Calculated properties

[r²SCAN] Pd at the Cu Σ11 (113) symmetric tilt GB with [1-10] tilt axis (fcc), solute concentration at the boundary of 1 atom/0.85 nm² (remark: not checked against measurements): energy change on moving the solute from a substitutional site in bulk Cu to its most stable site on either fracture surface = -0.12 eV